W3S4Se2 (space group Cm) was studied in optB88-vdW, where its calculated band gap Eg equals 1.0 eV. WMoC2S2 (space group Cm) was studied in PBE (remark: doubtful: it includes the strain energy of another functional's geometry), where its E_form equals 0.5 eV per atom.